Mo₄S₂Se₃Te₃ (space group P1), neutral Te_S center (site 2 of 2), 24-atom host supercell by HSE06 → computed width of the largest electronic gap close to E_F 1.186 eV, computed energy of the lowest unoccupied state relative to the highest occupied state 1.186 eV
RbNaMg2Bi2 (space group P4mm), Li substituting for Mg, 1 in 8 by HSE06 (remark: doubtful) → net spin magnetisation per cell 0.000 Bohr magnetons, largest atomic spin magnetic moment 0.000 Bohr magnetons
BrHIY, neutral Vac_H center in a sheet, 36-atom supercell, referenced to the pure elements by vdW-DF2 (remark: doubtful: it includes the strain energy of another functional's geometry) → defect formation energy 1.13 eV
GaN₄Sc₃ (space group C2/c) by PET-MAD-S 1.6 (machine-learned potential) → mean atomic volume 10.9 Å³/atom
Au₂Nb₃ (space group I4/mmm), As_Au center, substituted fraction x = 1/10 by r2SCAN → substitution energy -0.01 eV
CaLaSi₂, (001) slab, about 13 Å thick, orientation given in the ordered crystal's axes, with germanium in place of the outermost silicon by HSE06 → density of states within about 0.2 eV of the Fermi energy 0.366 states/eV per atom
YRuO3 (space group Pnma), (100) surface, 11.6 Å film by PET-OMat-S (machine-learned potential) → surface formation energy 1.40 J m⁻²
BaSnS3 (space group Pnma) by PET-OMat-S (machine-learned potential) → mean atomic volume 27.0 Å³/atom